Computed values

| Compound | Symmetry | observed | Method | Remark | Magnetic moment [μB/atom] |
|---|---|---|---|---|---|
| B2FeRh3Ru2Ti2 | Pbam | B2FeRh3Ru2Ti2 (P4/mbm): saturation moment per atom = 0.22 μB (5 K, at 7 T) | DFT-r2SCAN | the magnetic order is undecided | 0.45 |
| Zr2TiGeO8 | P2 | - | DFT-r2SCAN | - | 0.00 |
| LaMn2O8Sr3 | Amm2 | - | DFT-r2SCAN | the magnetic order is undecided | 0.50 |
| Bi17O36PdY6 | P1 | - | DFT-r2SCAN | the magnetic order is undecided | 0.02 |
| IrNi31 | I4/mmm | - | DFT-r2SCAN | - | 0.73 |
| BaMn23F48 | P1 | - | r²SCAN+U | - | 0.07 |
| AlC3Cl5NS2 | P-1 | - | r²SCAN+rVV10 | - | 0.00 |
| AuCdCsS2 | Cmme | - | r²SCANh | - | 0.00 |
| Li2MgZrO4 | I-4m2 | - | r²SCAN+rVV10 | - | 0.00 |
| As4Ba3H2O14 | C2/c | - | DFT-r2SCAN | - | 0.00 |
| TlSr8Cu15O16 | C2/m | - | HSEsol | - | 0.00 |
| PbPdY | F-43m | - | DFT-r2SCAN | - | 0.00 |